Calculated properties

According to MACE-MPA-0 (machine-learned potential), CoNdSb$_{2}$(100) (space group P4/nmm, #129) (d$_{slab}$ = 4.3 Å) has a surface energy of 0.74 J/m².
At the WC level, the (001) face of KBr$_{3}$ (potassium tribromide) (space group P$\bar{1}$, #2) (d$_{slab}$ = 7.0 Å) (remark: doubtful: it includes the strain energy of another functional's geometry) shows a surface energy of 0.14 J/m².
According to DFT-PBEsol, Sn$_{2}$Ni$_{3}$(10$\bar{1}$1) (space group R$\bar{3}$m, #166) (d$_{slab}$ = 8.8 Å) has a surface energy of 1.29 J/m².
At the r2SCAN+SOC level, CoYb$_{3}$(100) (space group Pnma, #62) (d$_{slab}$ = 3.6 Å) shows a surface energy of 0.57 J/m².